DFT results

We ran PBEsol on r2SCAN geometries on Au diffusion via vacancies in CoSi$_2$ (Fm$\bar{3}$m, no. 225) (on Si's site, paired with a vacancy of Si) (remark: the same calculation in r2SCAN missed its lab check) and found that its activation energy of diffusion at a fixed vacancy concentration is 0.50 eV.

When Ag migration by the vacancy mechanism in NiAl (Pm-3m) (on Ni's site, paired with a vacancy of Ni) is calculated with optB86b-vdW on r2SCAN geometries (remark: the same calculation in r2SCAN missed its lab check; an upper bound), the activation energy of diffusion at a fixed vacancy concentration is 2.41 eV.

We ran PBEsol on r2SCAN geometries on Ni migration by the vacancy mechanism in CuAl2 (I4/mcm) (on Al's site, paired with a vacancy of Al) (remark: the same calculation in r2SCAN missed its lab check) and found that its activation energy of diffusion at a fixed vacancy concentration is 0.74 eV.

We ran r²SCAN on Ag diffusion via vacancies in Ti$_2$N (P4$_2$/mnm, no. 136) (on Ti's site, paired with a vacancy of Ti) (remark: this method missed its lab check) and found that its activation energy of diffusion at a fixed vacancy concentration is 1.70 eV.

We ran RPBE on r2SCAN geometries on Ag diffusion via vacancies in HfN (Fm$\bar{3}$m, no. 225) (on Hf's site, paired with a vacancy of Hf) (remark: the same calculation in r2SCAN missed its lab check) and found that its activation energy of diffusion at a fixed vacancy concentration is 3.35 eV.

When La diffusion via vacancies in TiSi$_2$ (Fddd, no. 70) (on Si's site, paired with a vacancy of Si, axes a < b < c) is calculated with r²SCAN (remark: this method missed its lab check; may not be converged with the cell's size), the activation energy of diffusion at a fixed vacancy concentration is 0.21 eV.

We ran optB86b-vdW on r2SCAN geometries on Cu diffusion via vacancies in Al$_3$Sc (Pm$\bar{3}$m, no. 221) (on Al's site, paired with a vacancy of Al) (remark: the same calculation in r2SCAN missed its lab check) and found that its activation energy of diffusion at a fixed vacancy concentration is 1.13 eV.

We ran RPBE on r2SCAN geometries on Fe diffusion via vacancies in RuAl (Pm$\bar{3}$m, no. 221) (on Ru's site, paired with a vacancy of Ru) (remark: the same calculation in r2SCAN missed its lab check; an upper bound) and found that its activation energy of diffusion at a fixed vacancy concentration is 2.10 eV.

When La migration by the vacancy mechanism in WSi2 (I4/mmm) (on Si's site, paired with a vacancy of Si) is calculated with RPBE on r2SCAN geometries (remark: the same calculation in r2SCAN missed its lab check; may not be converged with the cell's size; an upper bound), the activation energy of diffusion at a fixed vacancy concentration is -0.44 eV.

We ran RPBE on r2SCAN geometries on Li diffusion via vacancies in TiAl$_3$ (I4/mmm, no. 139) (on Al's site, paired with a vacancy of Al) (remark: the same calculation in r2SCAN missed its lab check; an upper bound) and found that its activation energy of diffusion at a fixed vacancy concentration is 0.87 eV.

We ran RPBE on r2SCAN geometries on W diffusion via vacancies in TaC (Fm$\bar{3}$m, no. 225) (on Ta's site, paired with a vacancy of Ta) (remark: the same calculation in r2SCAN missed its lab check) and found that its activation energy of diffusion at a fixed vacancy concentration is 4.73 eV.

We ran r²SCAN on Ti migration by the vacancy mechanism in ZrN (Fm-3m) (on Zr's site, paired with a vacancy of Zr) (remark: this method missed its lab check) and found that its activation energy of diffusion at a fixed vacancy concentration is 3.84 eV.

We ran PBEsol on r2SCAN geometries on Ti diffusion via vacancies in MoSi$_2$ (I4/mmm, no. 139) (on Mo's site, paired with a vacancy of Mo) (remark: the same calculation in r2SCAN missed its lab check; may not be converged with the cell's size; a structure wasn't relaxed in its final electronic state; an upper bound) and found that its activation energy of diffusion at a fixed vacancy concentration is 5.99 eV.

We ran RPBE on r2SCAN geometries on Sn migration by the vacancy mechanism in Ta2N (P-31m) (on Ta's site, paired with a vacancy of Ta) (remark: the same calculation in r2SCAN missed its lab check) and found that its activation energy of diffusion at a fixed vacancy concentration is 3.20 eV.

When Ni migration by the vacancy mechanism in TiN (Fm-3m) (on N's site, paired with a vacancy of N) is calculated with PBEsol on r2SCAN geometries (remark: the same calculation in r2SCAN missed its lab check), the activation energy of diffusion at a fixed vacancy concentration is 2.68 eV.

We ran PBEsol on r2SCAN geometries on Ni migration by the vacancy mechanism in TaSi2 (P6222) (on Si's site, paired with a vacancy of Si) (remark: the same calculation in r2SCAN missed its lab check) and found that its activation energy of diffusion at a fixed vacancy concentration is 1.23 eV.

We ran optB86b-vdW on r2SCAN geometries on Co diffusion via vacancies in RuTi (Pm$\bar{3}$m, no. 221) (on Ti's site, paired with a vacancy of Ti) (remark: the same calculation in r2SCAN missed its lab check; an upper bound) and found that its activation energy of diffusion at a fixed vacancy concentration is 2.87 eV.

When Al diffusion via vacancies in TaN (P$\bar{6}$m2, no. 187) (on Ta's site, paired with a vacancy of Ta) is calculated with PBEsol on r2SCAN geometries (remark: the same calculation in r2SCAN missed its lab check; a structure wasn't relaxed in its final electronic state), the activation energy of diffusion at a fixed vacancy concentration is 2.92 eV.